TiSiC2 in No. 186 was studied in vdW-DF-cx (remark: doubtful), where its hole conductivity effective mass (directional harmonic mean) equals 1.563 m_e.
Na2TaNbO6 in Pmm2 (at 9 GPa) was studied in PBEsol (remark: doubtful), where its hole conductivity effective mass (directional harmonic mean) equals 1.559 m_e.
Li8HfO6 in No. 148 (2.5 GPa) was studied in PBEsol, where its hole conductivity effective mass (directional harmonic mean) equals 1.265 m_e.
SnZn5S6 in No. 156 was studied in revPBE, where its hole conductivity effective mass (directional harmonic mean) equals 0.574 m_e.